First-principles data

triclinic C4H14Br4N2Pb(001) slab [#2], terminated by 2 Br over 2 Pb, 2 Br, 2 H, 2 H and N, from the bulk band edges by r2SCAN+rVV10 -> electron affinity 3.3 eV
Mo0.85Mn0.15Te2 [P63/mmc], random alloy by r2SCAN+rVV10 -> average sphere-integrated spin moment magnitude per Mo atom 0.24 Bohr magnetons, average sphere-integrated spin moment magnitude per Mn atom 3.13 Bohr magnetons